[r2SCAN] CaPt4Ga6 (space group P-6m2), Hg substitutional on Ga (5-fold site), on 1 of 18 sublattice sites: substitutional energy = 1.39 eV
[HSE06] BeCdGe2As4 (space group I-4): calculated widest gap in the density of states around EF = 1.042 eV, calculated electronic gap between occupied and empty levels = 1.042 eV
[r2SCAN+SOC] YCu2Ga2 (space group I4/mmm), neutral Y vacancy, 25-atom host supercell: N(E) within ~0.4 eV of EF = 0.459 states/eV per atom
[HISS] Ru5Ni (space group R32), Cu substitutional on Ni, on 1 of 4 sublattice sites: N(E) within ~0.4 eV of EF = 0.648 states/eV per atom